Calculations on LiNdTi2O6 in Pmc21 with HSE06 (remark: 4f levels left out) yield a calculated smallest valence-to-conduction band separation at the same k-point of 4.82 eV and a calculated E_gap with SO coupling of 4.72 eV.
With HSE06, we obtain for hexagonal GeSb4Te7 in P-3m1 a calculated smallest valence-to-conduction band separation at the same k-point of 0.34 eV and a calculated E_gap with SO coupling of 0.06 eV. In the lab, GeSb4Te7 (amorphous) shows an optical gap of 0.5 eV (film, optical transmission).